DFT results

NbOsTe4 [Pmn21], relaxed using the r2SCAN functional, a the shortest axis and c the longest by HSE06 + Boltzmann transport with a constant mean free path (remark: not checked against measurements; without dispersion, so weakly bound layers or chains may lie too far apart) -> [ρ(B) − ρ(0)]/ρ(0) (orbital, B ⊥ J, mean of three axes, Bλ = 100 T nm) 2.2 %, [ρ(B) − ρ(0)]/ρ(0) (orbital, B ⊥ J, mean of three axes, Bλ = 1000 T nm) 81 %, longitudinal orbital magnetoresistance Δρ/ρ at Bℓ = 100 T nm, averaged over three axes 0.52 %, longitudinal orbital magnetoresistance Δρ/ρ at Bℓ = 1000 T nm, averaged over three axes 10 %
LaIrIn2 [Cmcm], DFT-r2SCAN optimised structure, a_0 < c_0 < b_0 by LAK + Boltzmann transport with a constant mean free path (remark: not checked against measurements) -> [ρ(B) − ρ(0)]/ρ(0) (orbital, B ⊥ J, mean of three axes, Bλ = 100 T nm) 1.5 %, [ρ(B) − ρ(0)]/ρ(0) (orbital, B ⊥ J, mean of three axes, Bλ = 1000 T nm) 40 %, longitudinal orbital magnetoresistance Δρ/ρ at Bℓ = 100 T nm, averaged over three axes 0.57 %, longitudinal orbital magnetoresistance Δρ/ρ at Bℓ = 1000 T nm, averaged over three axes 16 %
Ni3ZnB2 [C2/m], crystal structure from r²SCAN, cell edges b, c, a in order of increasing length by HSE06 + Boltzmann transport with a constant mean free path (remark: not checked against measurements) -> [ρ(B) − ρ(0)]/ρ(0) (orbital, B ⊥ J, mean of three axes, Bλ = 100 T nm) 1.1 %, [ρ(B) − ρ(0)]/ρ(0) (orbital, B ⊥ J, mean of three axes, Bλ = 1000 T nm) 35 %, longitudinal orbital magnetoresistance Δρ/ρ at Bℓ = 100 T nm, averaged over three axes 0.69 %, longitudinal orbital magnetoresistance Δρ/ρ at Bℓ = 1000 T nm, averaged over three axes 20 %
Ir3Sn7 [Im-3m], r2SCAN-optimized geometry by r2SCAN + SOC + Boltzmann transport with a constant mean free path (remark: not checked against measurements) -> [ρ(B) − ρ(0)]/ρ(0) (orbital, B ⊥ J, mean of three axes, Bλ = 100 T nm) 2.6 %, [ρ(B) − ρ(0)]/ρ(0) (orbital, B ⊥ J, mean of three axes, Bλ = 1000 T nm) 140 %, longitudinal orbital magnetoresistance Δρ/ρ at Bℓ = 100 T nm, averaged over three axes 0.39 %, longitudinal orbital magnetoresistance Δρ/ρ at Bℓ = 1000 T nm, averaged over three axes 4.5 %
NbPt3 [Pmmn], DFT-r2SCAN optimised structure, a_0 < c_0 < b_0 by LAK + Boltzmann transport with a constant mean free path (remark: not checked against measurements) -> [ρ(B) − ρ(0)]/ρ(0) (orbital, B ⊥ J, mean of three axes, Bλ = 100 T nm) 1.3 %, [ρ(B) − ρ(0)]/ρ(0) (orbital, B ⊥ J, mean of three axes, Bλ = 1000 T nm) 40 %, longitudinal orbital magnetoresistance Δρ/ρ at Bℓ = 100 T nm, averaged over three axes 0.63 %, longitudinal orbital magnetoresistance Δρ/ρ at Bℓ = 1000 T nm, averaged over three axes 15 %
Ru3Al2B2 [Cmmm], r²SCAN geometry, c < a < b setting by HSE06 + Boltzmann transport with a constant mean free path (remark: not checked against measurements) -> [ρ(B) − ρ(0)]/ρ(0) (orbital, B ⊥ J, mean of three axes, Bλ = 100 T nm) 0.90 %, [ρ(B) − ρ(0)]/ρ(0) (orbital, B ⊥ J, mean of three axes, Bλ = 1000 T nm) 33 %, longitudinal orbital magnetoresistance Δρ/ρ at Bℓ = 100 T nm, averaged over three axes 0.25 %, longitudinal orbital magnetoresistance Δρ/ρ at Bℓ = 1000 T nm, averaged over three axes 6.5 %
SrIrGe3 [I4mm], r2SCAN structure by LAK + Boltzmann transport with a constant mean free path (remark: not checked against measurements) -> [ρ(B) − ρ(0)]/ρ(0) (orbital, B ⊥ J, mean of three axes, Bλ = 100 T nm) 0.70 %, [ρ(B) − ρ(0)]/ρ(0) (orbital, B ⊥ J, mean of three axes, Bλ = 1000 T nm) 28 %, longitudinal orbital magnetoresistance Δρ/ρ at Bℓ = 100 T nm, averaged over three axes 0.27 %, longitudinal orbital magnetoresistance Δρ/ρ at Bℓ = 1000 T nm, averaged over three axes 9.9 %
YHg [Pm-3m], r2SCAN-optimized geometry by r2SCAN + SOC + Boltzmann transport with a constant mean free path (remark: not checked against measurements) -> [ρ(B) − ρ(0)]/ρ(0) (orbital, B ⊥ J, mean of three axes, Bλ = 100 T nm) 0.60 %, [ρ(B) − ρ(0)]/ρ(0) (orbital, B ⊥ J, mean of three axes, Bλ = 1000 T nm) 21 %, longitudinal orbital magnetoresistance Δρ/ρ at Bℓ = 100 T nm, averaged over three axes 0.14 %, longitudinal orbital magnetoresistance Δρ/ρ at Bℓ = 1000 T nm, averaged over three axes 4.3 %
YMgAg [P-62m], r2SCAN structure by LAK + Boltzmann transport with a constant mean free path (remark: not checked against measurements) -> [ρ(B) − ρ(0)]/ρ(0) (orbital, B ⊥ J, mean of three axes, Bλ = 100 T nm) 2.1 %, [ρ(B) − ρ(0)]/ρ(0) (orbital, B ⊥ J, mean of three axes, Bλ = 1000 T nm) 46 %, longitudinal orbital magnetoresistance Δρ/ρ at Bℓ = 100 T nm, averaged over three axes 1.2 %, longitudinal orbital magnetoresistance Δρ/ρ at Bℓ = 1000 T nm, averaged over three axes 20 %
Bi5Cu4S10 [C2/m], crystal structure from r²SCAN, cell edges b, c, a in order of increasing length by r2SCAN + Boltzmann transport with a constant mean free path (remark: not checked against measurements) -> [ρ(B) − ρ(0)]/ρ(0) (orbital, B ⊥ J, mean of three axes, Bλ = 100 T nm) 3.8 %, [ρ(B) − ρ(0)]/ρ(0) (orbital, B ⊥ J, mean of three axes, Bλ = 1000 T nm) 88 %, longitudinal orbital magnetoresistance Δρ/ρ at Bℓ = 100 T nm, averaged over three axes 2.1 %, longitudinal orbital magnetoresistance Δρ/ρ at Bℓ = 1000 T nm, averaged over three axes 32 %
BaPtGe3 [I4mm], r2SCAN-optimized geometry by LAK + Boltzmann transport with a constant mean free path (remark: not checked against measurements) -> [ρ(B) − ρ(0)]/ρ(0) (orbital, B ⊥ J, mean of three axes, Bλ = 100 T nm) 1.4 %, [ρ(B) − ρ(0)]/ρ(0) (orbital, B ⊥ J, mean of three axes, Bλ = 1000 T nm) 38 %, longitudinal orbital magnetoresistance Δρ/ρ at Bℓ = 100 T nm, averaged over three axes 0.66 %, longitudinal orbital magnetoresistance Δρ/ρ at Bℓ = 1000 T nm, averaged over three axes 13 %
CaF2-type PtGa2, r2SCAN-optimized geometry by r2SCAN + SOC + Boltzmann transport with a constant mean free path (remark: not checked against measurements) -> [ρ(B) − ρ(0)]/ρ(0) (orbital, B ⊥ J, mean of three axes, Bλ = 100 T nm) 0.25 %, [ρ(B) − ρ(0)]/ρ(0) (orbital, B ⊥ J, mean of three axes, Bλ = 1000 T nm) 13 %, longitudinal orbital magnetoresistance Δρ/ρ at Bℓ = 100 T nm, averaged over three axes 0.16 %, longitudinal orbital magnetoresistance Δρ/ρ at Bℓ = 1000 T nm, averaged over three axes 9.0 %
YRh3 [P63/mmc], r2SCAN structure by r2SCAN + SOC + Boltzmann transport with a constant mean free path (remark: not checked against measurements) -> [ρ(B) − ρ(0)]/ρ(0) (orbital, B ⊥ J, mean of three axes, Bλ = 100 T nm) 4.8 %, [ρ(B) − ρ(0)]/ρ(0) (orbital, B ⊥ J, mean of three axes, Bλ = 1000 T nm) 94 %, longitudinal orbital magnetoresistance Δρ/ρ at Bℓ = 100 T nm, averaged over three axes 1.1 %, longitudinal orbital magnetoresistance Δρ/ρ at Bℓ = 1000 T nm, averaged over three axes 13 %
B1 NbC, r2SCAN-optimized geometry by HSE06 + Boltzmann transport with a constant mean free path (remark: not checked against measurements) -> [ρ(B) − ρ(0)]/ρ(0) (orbital, B ⊥ J, mean of three axes, Bλ = 100 T nm) 0.25 %, [ρ(B) − ρ(0)]/ρ(0) (orbital, B ⊥ J, mean of three axes, Bλ = 1000 T nm) 11 %, longitudinal orbital magnetoresistance Δρ/ρ at Bℓ = 100 T nm, averaged over three axes 0.091 %, longitudinal orbital magnetoresistance Δρ/ρ at Bℓ = 1000 T nm, averaged over three axes 2.9 %
TiCu2P [I41/amd], r2SCAN structure by LAK + Boltzmann transport with a constant mean free path (remark: not checked against measurements) -> [ρ(B) − ρ(0)]/ρ(0) (orbital, B ⊥ J, mean of three axes, Bλ = 100 T nm) 4.2 %, [ρ(B) − ρ(0)]/ρ(0) (orbital, B ⊥ J, mean of three axes, Bλ = 1000 T nm) 95 %, longitudinal orbital magnetoresistance Δρ/ρ at Bℓ = 100 T nm, averaged over three axes 1.3 %, longitudinal orbital magnetoresistance Δρ/ρ at Bℓ = 1000 T nm, averaged over three axes 22 %
La2PBr2 [P-3m1], r2SCAN-optimized geometry by LAK + Boltzmann transport with a constant mean free path (remark: not checked against measurements; without dispersion, so weakly bound layers or chains may lie too far apart) -> [ρ(B) − ρ(0)]/ρ(0) (orbital, B ⊥ J, mean of three axes, Bλ = 100 T nm) 0.43 %, [ρ(B) − ρ(0)]/ρ(0) (orbital, B ⊥ J, mean of three axes, Bλ = 1000 T nm) 30 %, longitudinal orbital magnetoresistance Δρ/ρ at Bℓ = 100 T nm, averaged over three axes 0.14 %, longitudinal orbital magnetoresistance Δρ/ρ at Bℓ = 1000 T nm, averaged over three axes 12 %